Simulation summary

PBE run on GaSc3O6 in R-3, no. 148, Pb_Sc center (site 1 of 2), 1 in every 12 substituted finished: substitution energy = 7.67 eV